NaCdI3 in R-3, +2% biaxial strain in the (0001) plane, other dimensions held by HSE06 => average distance from each atom to its closest neighbor 3.056 Å, min. Cd–1NN distance 3.015 Å, longest Cd bond length in the first coordination shell 3.061 Å
Bi1 In2 La1 O6 in Pmn2<sub>1</sub>, orthorhombic, ε<sub>biax</sub> = +1% in the (010) plane, all other strains zero by PBEsol => average distance from each atom to its closest neighbor 2.200 Å, min. O–1NN distance 2.161 Å, longest O bond length in the first coordination shell 2.568 Å
Co4 Fe4 Mn1 Ni1 in P4mm, tetragonal, uniaxial ε_[110] = +3%, ε<sub>⊥</sub> = 0 by PBEsol => average distance from each atom to its closest neighbor 2.449 Å, min. Ni–1NN distance 2.464 Å, longest Ni bond length in the first coordination shell 2.535 Å
Fe5 Ge2 in Ibam, orthorhombic, ε<sub>biax</sub> = +2% in the (001) plane, all other strains zero by PBEsol => average distance from each atom to its closest neighbor 2.465 Å, min. Fe–1NN distance 2.463 Å, longest Fe bond length in the first coordination shell 2.909 Å
Co1 Ni1 Si2 Ti2 in R3m, rhombohedral, ε<sub>biax</sub> = +3% in the (0001) plane, all other strains zero by r2SCAN => average distance from each atom to its closest neighbor 2.387 Å, min. Ni–1NN distance 2.389 Å, longest Ni bond length in the first coordination shell 2.442 Å
Cu3 Ni2 Pd4 Sn3 in P3m1, trigonal, lattice fixed to that of Ni<sub>2</sub>Ag<sub>4</sub>Cu<sub>3</sub>Sn<sub>3</sub> by r2SCAN => average distance from each atom to its closest neighbor 2.640 Å, average distance from the Pd site to its first coordination shell 2.922 Å
In6S7 in P21/m, -2.25% biaxial strain in the (010) plane, other dimensions held by r2SCAN => average distance from each atom to its closest neighbor 2.589 Å, min. In–1NN distance 2.519 Å, longest In bond length in the first coordination shell 3.017 Å
Co4 Ga1 Sc5 in P4/mmm, tetragonal, uniaxial ε_[100] = +2.4%, ε<sub>⊥</sub> = 0 by PBEsol => average distance from each atom to its closest neighbor 2.701 Å, min. Sc–1NN distance 2.662 Å, longest Sc bond length in the first coordination shell 3.183 Å
SnHg2STe2 in C2/m, on the lattice of SnPb2STe2 by r2SCAN => average distance from each atom to its closest neighbor 2.862 Å, mean distance between the mercury site and the 6 closest atoms 3.157 Å
Ca2 S1 Sb2 Sr2 in I4/mmm, tetragonal, applied [001]–[110] shear of +6.75% by HSE06 => average distance from each atom to its closest neighbor 2.925 Å, min. Ca–1NN distance 2.596 Å, longest Ca bond length in the first coordination shell 2.596 Å
ordered BeZnS<sub>0.5</sub>Te<sub>1.5</sub> in R3m, rhombohedral, applied [11-20]–[0001] shear of +2.25% by HSE06 => average distance from each atom to its closest neighbor 2.366 Å, min. Be–1NN distance 2.080 Å, longest Be bond length in the first coordination shell 2.470 Å
Pd3 Rh1 in Pmmn, orthorhombic by PBEsol (remark: doubtful) => average distance from each atom to its closest neighbor 2.712 Å, length of lattice vector c 4.725 Å